{"compound": "α-cristobalite SiO₂(101) with 4.9 single Si-OH groups per nm²", "system": "reaction O-HfCl3* + AcOH → O-HfCl2(OAc)* + HCl (co-reactant's ligand exchange; following O-H* + HfCl4 → O-HfCl3* + HCl; the grafted Hf is bonded to one O and one OH of the surface), 1.63 nm² slab cell", "method": "r²SCAN+rVV10", "length of the new Hf-O bond in the product [Å]": 2.25}